When a substitutional Bi impurity at the Sn site (BiSn) in Rb2Sn2O3 (R-3m) (dopant: Bi, 25%) is calculated with r²SCAN, the lattice constant a is 6.117 Å, the lattice constant c is 14.93 Å, the mean distance from the doped site to its 3 nearest neighbours is 2.142 Å and the change in volume per atom is -1.183 %.
We ran r²SCAN on Mg substituting for Sc (site 2 of 2) in Sc2PbHfO6 (R3) (1 in 8) and found that its lattice constant a is 5.532 Å, its lattice constant c is 14.61 Å, its mean distance from the doped site to its 6 nearest neighbours is 2.158 Å and its change in volume per atom is -0.857 %.
When Te substituting for Se (next to 2 Cu and 3 Sc) in ScCuSe2 (P2/m) (1 in 16) is calculated with PBEsol, the lattice constant a is 6.283 Å, the lattice constant b is 3.873 Å, the lattice constant c is 6.687 Å, the mean distance from the doped site to its 5 nearest neighbours is 2.727 Å and the change in volume per atom is 1.626 %.
We ran HSE06 on Bi substituting for W (5-fold site) in La2W2O9 (P-1) (1 in 4) and found that its lattice constant a is 7.077 Å, its lattice constant b is 7.534 Å, its lattice constant c is 7.283 Å, its mean distance from the doped site to its 5 nearest neighbours is 2.047 Å and its change in volume per atom is 2.242 %.
We ran HSE06 on CsLi2Sb (Pmmn) and found that its lattice constant a is 4.800 Å, its lattice constant b is 7.542 Å, its lattice constant c is 7.028 Å, its density is 3.506 g/cm³, its mean distance to the nearest neighbour is 3.002 Å and its shortest distance between two atoms is 2.787 Å.
When a substitutional Br impurity at the S site (BrS) (site 2 of 3) in Y3CuSiS7 (P63) (1 out of 14) is calculated with r²SCAN, the lattice constant a is 9.993 Å, the lattice constant c is 5.670 Å, the mean distance from the doped site to its nearest neighbour is 2.441 Å and the change in volume per atom is 1.381 %.
We ran r²SCAN on Nb2WCN2 (P-6m2) and found that its lattice constant a is 2.944 Å and its lattice constant c is 8.654 Å.
We ran PBEsol on a substitutional Rh impurity at the Mo site (RhMo) (site 2 of 2) in beta′-MoO3 (1 out of 8) and found that its lattice constant a is 7.311 Å, its lattice constant b is 7.463 Å, its lattice constant c is 10.53 Å, its mean distance from the doped site to its 6 nearest neighbours is 1.921 Å and its change in volume per atom is -3.702 %.
When a substitutional Zn impurity at the Cu site (ZnCu) in CuMoO4-III (P-1) (1 out of 4) is calculated with r²SCAN (remark: not the ground state), the lattice constant a is 4.720 Å, the lattice constant b is 4.856 Å, the lattice constant c is 5.849 Å, the mean distance from the doped site to its 4 nearest neighbours is 2.018 Å and the change in volume per atom is -0.575 %.
When ordered Hg0.8Zn0.2Se0.8Te0.2 (Imm2) is calculated with r²SCAN, the lattice constant a is 4.345 Å, the lattice constant b is 4.371 Å, the lattice constant c is 30.93 Å, the density is 7.412 g/cm³, the mean distance to the nearest neighbour is 2.643 Å and the shortest distance between two atoms is 2.519 Å.
When Ti5Sn2 (C2/m) is calculated with r²SCAN, the lattice constant a is 9.732 Å, the lattice constant b is 3.805 Å and the lattice constant c is 6.886 Å.
We ran PBEsol on In3Au4Sb3Bi2 (Cm) and found that its lattice constant a is 8.014 Å, its lattice constant b is 4.629 Å and its lattice constant c is 16.73 Å.
We ran r²SCAN on Ru substituting for Fe in spinel MnFe2O4 (Fd-3m) (1 in 8) (remark: doubtful) and found that its lattice constant a is 8.571 Å, its mean distance from the doped site to its 6 nearest neighbours is 2.015 Å and its change in volume per atom is -0.065 %.
We ran PBEsol on a slab model of the (0001) surface of Al (around 14 Å in thickness) and found that its lattice constant a is 2.830 Å, its mean distance to the nearest neighbour is 2.830 Å and its height between the outermost atoms is 11.74 Å.
We ran r²SCAN on a substitutional Fe impurity at the Si site (FeSi) in epsilon-CoSi (1 out of 16) and found that its lattice constant a is 4.396 Å, its mean distance from the doped site to its 13 nearest neighbours is 2.537 Å and its change in volume per atom is 0.872 %.
We ran PBEsol on Ba2CaMoO6 (C2/m) and found that its lattice constant a is 10.18 Å, its lattice constant b is 5.875 Å, its lattice constant c is 5.928 Å, its density is 5.818 g/cm³, its mean distance to the nearest neighbour is 2.109 Å and its β of the conventional cell is 125.4 °.
We ran PBEsol on Rh4Pt5Zn (P4/mmm) and found that its lattice constant a is 2.731 Å, its lattice constant c is 19.05 Å, its density is 16.97 g/cm³, its mean distance to the nearest neighbour is 2.700 Å and its shortest distance between two atoms is 2.673 Å.
When Rb3KZn2Sn2 (Pm) is calculated with r²SCAN, the lattice constant a is 6.826 Å, the lattice constant b is 6.612 Å and the lattice constant c is 7.156 Å.
When ScSb3S6 (P21/m) is calculated with r2SCAN+D3(BJ), the lattice constant a is 10.99 Å, the lattice constant b is 3.717 Å and the lattice constant c is 11.50 Å.
When a substitutional Se impurity at the S site (SeS) in KNa2PO3S (Cm) (1 out of 4) is calculated with HSE06, the lattice constant a is 7.803 Å, the lattice constant b is 8.038 Å, the lattice constant c is 5.500 Å, the mean distance from the doped site to its nearest neighbour is 2.236 Å and the change in volume per atom is 1.572 %.
We ran r2SCAN+D3(BJ) on a substitutional Bi impurity at the Te site (BiTe) in 1T-NbTe2 (P-3m1) (dopant: Bi, 25%) and found that its lattice constant a is 3.617 Å, its lattice constant c is 7.101 Å, its mean distance from the doped site to its 3 nearest neighbours is 2.995 Å and its change in volume per atom is -0.452 %.
We ran r²SCAN on RuCo4Al5 (P4/mmm) and found that its lattice constant a is 2.863 Å, its lattice constant c is 14.28 Å, its density is 6.691 g/cm³, its mean distance to the nearest neighbour is 2.466 Å and its shortest distance between two atoms is 2.447 Å.
We ran r²SCAN on Ti2WAl (Fm-3m) and found that its lattice constant a is 6.337 Å, its density is 8.001 g/cm³, its mean distance to the nearest neighbour is 2.744 Å and its shortest distance between two atoms is 2.744 Å.
When Mo substituting for Ir in Cr3Ir (Pm-3n) (1 in 8) is calculated with r²SCAN, the lattice constant a is 4.617 Å, the mean distance from the doped site to its 12 nearest neighbours is 2.589 Å and the change in volume per atom is 0.414 %.